cubic Y2O3 (Ia-3), Al on Y's site next to a vacancy of O, charge -1, spin 1/2, on the Y site with 6 O at a mean 2.28 Å, about C1 symmetry, nucleus: Y with 5 O at 2.18 to 2.34 Å, 4.12 Å from the atom with the most spin by PBEsol on HSE06 geometries => local spin population from Voronoi analysis 0.183 electrons
rutile TiO2, Ga_Ti-H_i complex, charge -1, spin 1/2, about C1 symmetry, nucleus: Ti with 6 O at 1.95 to 2.04 Å, with the most spin by DD-PBE0 on HSE06 geometries => local spin population from Voronoi analysis 0.591 electrons
zinc-blende GaAs, B_Ga-Vac_Ga complex, charge 0, spin 3/2, about Cs symmetry, nucleus: As with 3 Ga at 2.45 to 2.46 Å, 4.33 Å from the atom with the most spin by PBEsol on HSE06 geometries (remark: the ground state is unsure; not a gapped ground state in this method) => local spin population from Voronoi analysis 0.450 electrons
zinc-blende InP (F-43m, #216), C_P-Vac_P complex, charge +1, spin 1/2, about Cs symmetry, nucleus: In with 3 P at 2.52 Å, 4.43 Å from the atom with the most spin, mean of 2 alike by PBEsol on HSE06 geometries (remark: this charge is never the stable one) => local spin population from Voronoi analysis 0.149 electrons
baddeleyite-type HfO2, Nb_Hf, charge 0, spin 1/2, about C1 symmetry, nucleus: Nb with 7 O at 2.00 to 2.26 Å, part of the defect and with the most spin by DD-PBE0 on HSE06 geometries => local spin population from Voronoi analysis 0.771 electrons
wurtzite AlN (P63mc), Au on Al's site, charge +2, spin 1, about C3v symmetry, nucleus: Au with 4 N at 2.07 to 2.10 Å, part of the defect, 2.09 Å from the atom with the most spin by PBEsol on HSE06 geometries => local spin population from Voronoi analysis 0.440 electrons
Si-I, Bi_Si-Te_Si complex, charge 0, spin 1/2, about C3v symmetry, nucleus: Si with 4 Si at 2.34 to 2.36 Å, 5.74 Å from the atom with the most spin, mean of 3 alike by HSE06 (remark: probably depends on the cell's size) => local spin population from Voronoi analysis 0.005 electrons, site-projected net spin of s character (PAW sphere) 0.002 electrons, p-projected spin magnetization within the atom's PAW sphere 0.001 electrons
alpha-GaN, Ge_Ga-N_i complex, charge +1, spin 1/2, about C1 symmetry, nucleus: Ge with 4 N at 1.80 to 1.88 Å, part of the defect, 2.66 Å from the atom with the most spin by DD-PBE0 on HSE06 geometries => local spin population from Voronoi analysis 0.022 electrons